HSE gives a neutral Ni vacancy (12-fold site) in Ni5InP in P4/mmm (28-atom cell, from the pure elements) (remark: doubtful: it includes the strain energy of another functional's geometry) a formation energy of 0.77 eV.